Computed values

formula; symmetry; theory; remark; result
CsNa2SbS4; I-42m; PET-OMat-S (machine-learned potential); -; "elastic stiffness constant C44 6.62 GPa; highest Γ-point phonon frequency of the simulation cell 358.6 cm⁻¹; Poisson's ratio (Voigt–Reuss–Hill average) 0.317; longitudinal sound velocity vl (polycrystalline) 3.215 km s⁻¹; shear sound speed (polycrystalline) 1.665 km s⁻¹; Debye temperature from elastic constants 176.5 K"
Y2MoO6; I-42m; PET-OMat-S (machine-learned potential); -; "elastic stiffness constant C44 40.62 GPa; Poisson's ratio (Voigt–Reuss–Hill average) 0.336; longitudinal sound velocity vl (polycrystalline) 6.161 km s⁻¹; shear sound speed (polycrystalline) 3.066 km s⁻¹; Debye temperature from elastic constants 420.7 K"
La2NiSn; R3m; PET-OMat-S (machine-learned potential); -; "elastic stiffness constant C44 19.56 GPa; Poisson's ratio (Voigt–Reuss–Hill average) 0.173; longitudinal sound velocity vl (polycrystalline) 2.664 km s⁻¹; shear sound speed (polycrystalline) 1.675 km s⁻¹; Debye temperature from elastic constants 183.9 K"
KRb2CuO2; I4/mmm; SevenNet-l3i5 (machine-learned potential); -; "elastic stiffness constant C44 3.39 GPa; Poisson's ratio (Voigt–Reuss–Hill average) 0.372; longitudinal sound velocity vl (polycrystalline) 3.431 km s⁻¹; shear sound speed (polycrystalline) 1.550 km s⁻¹; Debye temperature from elastic constants 179.7 K"
MgCd2Zn2O5; R3m; PET-MAD-S 1.6 (machine-learned potential); -; "elastic stiffness constant C44 21.53 GPa; Poisson's ratio (Voigt–Reuss–Hill average) 0.388; longitudinal sound velocity vl (polycrystalline) 5.299 km s⁻¹; shear sound speed (polycrystalline) 2.263 km s⁻¹; Debye temperature from elastic constants 320.2 K"
K2Ca2SbBi; P4mm; SevenNet-0 (machine-learned potential); -; "elastic stiffness constant C44 5.46 GPa; Poisson's ratio (Voigt–Reuss–Hill average) 0.325; longitudinal sound velocity vl (polycrystalline) 2.736 km s⁻¹; shear sound speed (polycrystalline) 1.395 km s⁻¹; Debye temperature from elastic constants 135.2 K"
Mn2Ga2Ge; P-3m1; SevenNet-0 (machine-learned potential); -; "elastic stiffness constant C44 21.76 GPa; Poisson's ratio (Voigt–Reuss–Hill average) 0.388; longitudinal sound velocity vl (polycrystalline) 3.992 km s⁻¹; shear sound speed (polycrystalline) 1.711 km s⁻¹; Debye temperature from elastic constants 233.0 K"
LiGaC; F-43m; WC; -; "elastic stiffness constant C44 105.2 GPa; Poisson's ratio (Voigt–Reuss–Hill average) 0.143; longitudinal sound velocity vl (polycrystalline) 7.840 km s⁻¹; shear sound speed (polycrystalline) 5.061 km s⁻¹; Debye temperature from elastic constants 758.7 K"
LaNi4Zn2; I4/mmm; PET-OMat-S (machine-learned potential); -; "elastic stiffness constant C44 36.36 GPa; Poisson's ratio (Voigt–Reuss–Hill average) 0.342; longitudinal sound velocity vl (polycrystalline) 4.448 km s⁻¹; shear sound speed (polycrystalline) 2.181 km s⁻¹; Debye temperature from elastic constants 299.3 K"
Pt3Ni3Ge2Si; P-62m; MACE-MPA-0 (machine-learned potential); -; "elastic stiffness constant C44 53.03 GPa; Poisson's ratio (Voigt–Reuss–Hill average) 0.389; longitudinal sound velocity vl (polycrystalline) 4.276 km s⁻¹; shear sound speed (polycrystalline) 1.820 km s⁻¹; Debye temperature from elastic constants 256.9 K"
HfNb2O7; Pa-3; DFT (PBEsol); -; "elastic stiffness constant C44 23.56 GPa; Poisson's ratio (Voigt–Reuss–Hill average) 0.285; longitudinal sound velocity vl (polycrystalline) 4.765 km s⁻¹; shear sound speed (polycrystalline) 2.612 km s⁻¹; Debye temperature from elastic constants 322.4 K"
ZnH2CdO2Cl2; P3m1; MACE-MPA-0+D3(BJ) (machine-learned potential); -; "elastic stiffness constant C44 8.63 GPa; Poisson's ratio (Voigt–Reuss–Hill average) 0.338; longitudinal sound velocity vl (polycrystalline) 3.786 km s⁻¹; shear sound speed (polycrystalline) 1.873 km s⁻¹; Debye temperature from elastic constants 261.3 K"
GaB2P2Sb; P3m1; SevenNet-l3i5 (machine-learned potential); -; "elastic stiffness constant C44 54.45 GPa; Poisson's ratio (Voigt–Reuss–Hill average) 0.242; hardness (Vickers, empirical estimate) 8.302 GPa; longitudinal sound velocity vl (polycrystalline) 5.902 km s⁻¹; shear sound speed (polycrystalline) 3.442 km s⁻¹; Debye temperature from elastic constants 447.4 K"
FrCu3S2; P-3m1; PET-MAD-S 1.6 (machine-learned potential); doubtful: it relaxed to a cell whose proportions differ from the given one's by over 8%; "elastic stiffness constant C44 11.13 GPa; Poisson's ratio (Voigt–Reuss–Hill average) 0.289; longitudinal sound velocity vl (polycrystalline) 2.096 km s⁻¹; shear sound speed (polycrystalline) 1.142 km s⁻¹; Debye temperature from elastic constants 124.0 K"
CsLiS; P-6m2; PET-OMAD-S (machine-learned potential); -; "elastic stiffness constant C44 12.00 GPa; Poisson's ratio (Voigt–Reuss–Hill average) 0.302; longitudinal sound velocity vl (polycrystalline) 3.315 km s⁻¹; shear sound speed (polycrystalline) 1.766 km s⁻¹; Debye temperature from elastic constants 197.8 K"
CuCo5; P-62m; PET-OMat-S (machine-learned potential); -; "elastic stiffness constant C44 70.02 GPa; Poisson's ratio (Voigt–Reuss–Hill average) 0.299; longitudinal sound velocity vl (polycrystalline) 5.642 km s⁻¹; shear sound speed (polycrystalline) 3.022 km s⁻¹; Debye temperature from elastic constants 452.4 K"
ZnPbP2; I-42d; DFT (PBEsol); -; "elastic stiffness constant C44 44.90 GPa; Poisson's ratio (Voigt–Reuss–Hill average) 0.277; longitudinal sound velocity vl (polycrystalline) 4.301 km s⁻¹; shear sound speed (polycrystalline) 2.389 km s⁻¹; Debye temperature from elastic constants 276.7 K"
Sc2CF2; R-3m; PET-MAD-S 1.6+D3(BJ) (machine-learned potential); -; "elastic stiffness constant C44 11.29 GPa; Poisson's ratio (Voigt–Reuss–Hill average) 0.261"
rutile-type magnesium dihydride; -; PET-OMAD-S (machine-learned potential); -; "elastic stiffness constant C44 32.34 GPa; Poisson's ratio (Voigt–Reuss–Hill average) 0.273; longitudinal sound velocity vl (polycrystalline) 7.945 km s⁻¹; shear sound speed (polycrystalline) 4.443 km s⁻¹; Debye temperature from elastic constants 682.8 K"
TiNbAl2; P4/mmm; PET-OMat-S (machine-learned potential); -; "elastic stiffness constant C44 114.1 GPa; Poisson's ratio (Voigt–Reuss–Hill average) 0.287"
TlCdRhCl6; P312; PET-OMAD-S (machine-learned potential); -; "elastic stiffness constant C44 8.80 GPa; Poisson's ratio (Voigt–Reuss–Hill average) 0.351; longitudinal sound velocity vl (polycrystalline) 2.750 km s⁻¹; shear sound speed (polycrystalline) 1.318 km s⁻¹; Debye temperature from elastic constants 146.3 K"
TaMo4VC3; P3m1; PET-OMat-S (machine-learned potential); -; "elastic stiffness constant C44 97.74 GPa; Poisson's ratio (Voigt–Reuss–Hill average) 0.283; longitudinal sound velocity vl (polycrystalline) 6.523 km s⁻¹; shear sound speed (polycrystalline) 3.590 km s⁻¹; Debye temperature from elastic constants 512.8 K"
BaAuIn3; I4mm; PET-MAD-S 1.6 (machine-learned potential); -; "elastic stiffness constant C44 30.17 GPa; Poisson's ratio (Voigt–Reuss–Hill average) 0.312; longitudinal sound velocity vl (polycrystalline) 3.190 km s⁻¹; shear sound speed (polycrystalline) 1.669 km s⁻¹; Debye temperature from elastic constants 183.3 K"
MgZn3S2Te2; R3m; PET-OMat-S (machine-learned potential); -; "elastic stiffness constant C44 13.47 GPa; Poisson's ratio (Voigt–Reuss–Hill average) 0.319; longitudinal sound velocity vl (polycrystalline) 4.088 km s⁻¹; shear sound speed (polycrystalline) 2.109 km s⁻¹; Debye temperature from elastic constants 238.1 K"
CrFe4Pd; F-43m; HSE06 hybrid DFT; -; "elastic stiffness constant C44 65.24 GPa; largest on-site spin moment 3.866 μB; Poisson's ratio (Voigt–Reuss–Hill average) 0.279; longitudinal sound velocity vl (polycrystalline) 5.382 km s⁻¹; shear sound speed (polycrystalline) 2.979 km s⁻¹; Debye temperature from elastic constants 409.6 K"
YAgCuSi2; I-4m2; PET-OMAD-S (machine-learned potential); -; "elastic stiffness constant C44 66.90 GPa; Poisson's ratio (Voigt–Reuss–Hill average) 0.277; longitudinal sound velocity vl (polycrystalline) 5.435 km s⁻¹; shear sound speed (polycrystalline) 3.019 km s⁻¹; Debye temperature from elastic constants 392.5 K"
HfWO4; I41md; MACE-MPA-0 (machine-learned potential); -; "elastic stiffness constant C44 71.73 GPa; Poisson's ratio (Voigt–Reuss–Hill average) 0.341; longitudinal sound velocity vl (polycrystalline) 5.697 km s⁻¹; shear sound speed (polycrystalline) 2.798 km s⁻¹; Debye temperature from elastic constants 402.4 K"
NaGaIn2Br6; R-3; PET-MAD-S 1.6 (machine-learned potential); -; "elastic stiffness constant C44 6.97 GPa; Poisson's ratio (Voigt–Reuss–Hill average) 0.344; longitudinal sound velocity vl (polycrystalline) 2.313 km s⁻¹; shear sound speed (polycrystalline) 1.127 km s⁻¹; Debye temperature from elastic constants 120.2 K"
SrAl2C2; P-3m1; PET-OMAD-S (machine-learned potential); -; "elastic stiffness constant C44 96.93 GPa; Poisson's ratio (Voigt–Reuss–Hill average) 0.172; longitudinal sound velocity vl (polycrystalline) 7.845 km s⁻¹; shear sound speed (polycrystalline) 4.938 km s⁻¹; Debye temperature from elastic constants 672.3 K"
ScInAl2N4; R-3m; PET-OMAD-S (machine-learned potential); -; "elastic stiffness constant C44 122.0 GPa; Poisson's ratio (Voigt–Reuss–Hill average) 0.231; longitudinal sound velocity vl (polycrystalline) 8.489 km s⁻¹; shear sound speed (polycrystalline) 5.022 km s⁻¹; Debye temperature from elastic constants 767.3 K"
AgCuGa2Se4; I-42m; PET-OMAD-S (machine-learned potential); -; "elastic stiffness constant C44 31.70 GPa; Poisson's ratio (Voigt–Reuss–Hill average) 0.340; longitudinal sound velocity vl (polycrystalline) 4.012 km s⁻¹; shear sound speed (polycrystalline) 1.978 km s⁻¹; Debye temperature from elastic constants 232.8 K"
Y6TeS12; R-3; PET-OMat-S (machine-learned potential); -; "elastic stiffness constant C44 12.90 GPa; Poisson's ratio (Voigt–Reuss–Hill average) 0.420; longitudinal sound velocity vl (polycrystalline) 4.429 km s⁻¹; shear sound speed (polycrystalline) 1.648 km s⁻¹; Debye temperature from elastic constants 192.9 K"